DFT results

[LDA] Y3InO (space group P63/mmc): electronic DOS in a window of about ±0.4 eV centered on the Fermi energy = 0.843 states/eV per atom
[v2-sregTM] β-W, substitutional Li impurity (12-fold site), 1 in 32: electronic DOS in a window of about ±0.4 eV centered on the Fermi energy = 0.456 states/eV per atom